First-principles data

Compound	System	Functional	H-F distance at the transition state (a bond that the reaction forms) [Å]	Nb-O distance at the transition state (a bond that the reaction forms) [Å]	O-H distance at the transition state (a bond that the reaction breaks) [Å]	Nb-F distance at the transition state (a bond that the reaction breaks) [Å]	Lower bound on the transition state's imaginary frequency [cm-1]
hydroxylated m-HfO2(-111) surface with 2.3 nm⁻² terminal and 2.3 nm⁻² bridging OH	reaction O-H* + NbF5 → O-NbF4* + HF (first ligand exchange), in-plane supercell area of 1.31 nm²	r²SCAN+rVV10	1.05	1.97	1.35	2.24	268